Calculated properties

At the hybrid DFT (HSE06) level, K2AgAuC4 (Pmmm) shows a mixing enthalpy with respect to P42/mmc KAgC₂ and P42/mmc KAuC₂ of -0.504 meV/atom.

According to r2SCAN+D3(BJ), K₄Ag₃AuC₈ (Fmmm, No. 69) (remark: doubtful: it includes the strain energy of another functional's geometry) has a mixing enthalpy with respect to P42/mmc KAgC₂ and P42/mmc KAuC₂ of -0.565 meV/atom.